DFT results

We ran LAK on r²SCAN geometries on a Ga atom (neighbours O at 1.85, 1.92, 1.99 and 2.00 Å; H at 1.65 Å; nearest metal In at 3.08 Å; 1.65 Å from the defect) at interstitial H (charge -1; as H on metal; nearest metals Ga at 1.6 Å, In at 2.0 Å, Ga at 2.9 Å, Ga at 3.1 Å and Ga at 3.1 Å) in reduced-density amorphous InGaZnO4 (ρ = 5.24 g cm⁻³) (remark: such values missed their lab check; a learned potential made the glass; usually not the lowest form at this charge) and found that its nuclear quadrupole coupling constant C_Q of ⁷¹Ga is -7.2 MHz and its EFG asymmetry parameter η is 0.85.
When SiHCl3 adsorbed on amorphous SiO2 with 4.1 OH/nm² (lateral cell area: 1.45 nm²) is calculated with transition-state theory on optB88-vdW//r²SCAN+rVV10 (remark: not checked against measurements; one patch of a glass that a learned potential made; the slab has a lower form), the activation energy for molecular desorption from the Arrhenius equation at 250 °C is 0.71 eV, the log10 k_des (k_des in s⁻¹) for desorption of the intact molecule at 150 °C is 7.6, the log10 k_des (k_des in s⁻¹) for desorption of the intact molecule at 250 °C is 9.2, the log10 k_des (k_des in s⁻¹) for desorption of the intact molecule at 350 °C is 10.3 and the log10 k_des (k_des in s⁻¹) for desorption of the intact molecule at 450 °C is 11.0.